First-principles data

ferroelectric orthorhombic HfO2, C_O–Mg_Hf center, charge +1, spin 1/2, on the O site with 3 Hf at a mean 2.10 Å, about C1 symmetry, nucleus: O with 1 C at 1.41 Å, 2 Hf at 2.16 to 2.32 Å and 1 Mg at 2.34 Å, 1.41 Å from the atom with the most spin by PBEsol on HSE06 geometries (remark: the electron may be partly the host's own) → a_iso(¹⁷O) -5.19 MHz, ¹⁷O anisotropic HFCC A_aniso (A∥ = A_iso + 2A_aniso) -13.6 MHz, eQV_zz/h at the ¹⁷O nucleus -7.19 MHz, net unpaired spin inside the atomic Voronoi polyhedron 0.084 electrons